Computed values

Ga3Sn5 intermetallic [Cmmm] / DFT-r2SCAN / formation enthalpy 0.23 eV/atom
Sc6RuIn3 [P21/m] / DFT-r2SCAN / total magnetic moment per atom 0.00 μB/atom
Ca2LaAgS4 (calcium lanthanum silver sulfide) [P2/m] / r2SCAN + SOC / valence-band spin-splitting energy 0.00 meV / coefficient α of the SOC-induced valence-band spin splitting 0.00 eV Å / spin splitting of the conduction band 0.00 meV / SOC-induced spin-splitting parameter α (conduction band) 0.00 eV Å
Li4AlOsO6 (lithium aluminum osmium oxide) [C2] / DFT-r2SCAN / ⟨V_Bader⟩(Li) 2.9 Å3 / ⟨V_Bader⟩(Al) 3.2 Å3 / ⟨V_Bader⟩(Os) 10.6 Å3 / ⟨V_Bader⟩(O) 13.0 Å3
MnRuSb6 (manganese ruthenium antimonide) [C2/m] / r2SCAN+rVV10 / absolute local spin moment on Mn including SOC 3.41 μB / total spin magnetic moment with spin-orbit coupling 3.03 μB per formula unit
WCo3Ni4 intermetallic [I4/mmm] / DFT-r2SCAN / formation enthalpy 0.04 eV/atom
Rh4IrCu intermetallic [C2/m] / DFT-r2SCAN / electron occupation of the 4d subshell per rhodium atom 8.2 / mean energy of the filled rhodium 4d states measured from the Fermi level -3.05 eV / electron occupation of the 5d subshell per iridium atom 7.8 / mean energy of the filled iridium 5d states measured from the Fermi level -3.45 eV / electron occupation of the 3d subshell per copper atom 9.7 / mean energy of the filled copper 3d states measured from the Fermi level -2.84 eV
Ti2CoB2 (titanium cobalt boride) [Cmmm] / r2SCAN + SOC / orbital moment μL of Ti for spins parallel to the a axis -0.007 μB / orbital moment μL of Co for spins parallel to the a axis 0.045 μB / orbital magnetic moment of titanium with spins along the b axis -0.005 μB / orbital magnetic moment of cobalt with spins along the b axis 0.046 μB